Simulation summary

According to harmonic transition-state theory on RPBE//rev-vdW-DF2, the elementary step SiH3CH3* → SiH2CH3* + H* on the Si-terminated (011) surface of PtSi (axes b < a < c) has a 300 °C reverse rate constant per site at unit coverages, log10(k/s⁻¹) of -1.8 and a reactive sticking coefficient at 300 °C (log10) of -8.0. At the ωB97X-D3(BJ) level, gaseous InMe3(thf)⁺ (doublet, cation of: trimethyl(tetrahydrofuran)indium) shows a distance from the In centre to the nearest ligand C atom of 2.104 Å, a center-to-ligand d_max(In–C) of 2.614 Å, an internuclear separation R(In–O) of 2.236 Å, a smallest C–In–C valence angle of 96 °, a largest carbon–indium–carbon bond angle of 156 ° and a smallest angle between In–C and In–O bonds at the same In atom of 91 °.